Simulation summary

When an O atom (bonded to 1 In and 3 Zn; 3.12 Å from the defect) at an O vacancy (charge +2; the missing O was bonded to 1 Ga and 3 Zn; nearest metals Zn at 2.1 Å, Zn at 2.6 Å, Zn at 2.7 Å, Ga at 2.9 Å and In at 3.5 Å) in a-InGaZnO4 is calculated with r2SCAN meta-GGA (remark: not checked against measurements; a learned potential made the glass; without the cell's charged background, about 0.2 eV higher per unit of positive charge; with the core hole its sign may differ), the initial-state O 1s core-level binding energy shift relative to the O average in the defect-free film is 0.33 eV and the O 1s BE shift (initial state only, same atom, defective minus pristine) is 0.25 eV.